DFT results

At the DFT (r2SCAN) level, Nb2RuIr5 (Pbam) shows a magnitude of the Ru quadrupole coupling constant of 22.7 MHz and a max. NQR freq. (Ru) of 6.80 MHz.